Simulation summary

[GGA-PBEsol] TiMoN2 (space group P-6m2) (remark: without LO-TO splitting): highest-frequency Γ mode without LO–TO splitting = 605 cm⁻¹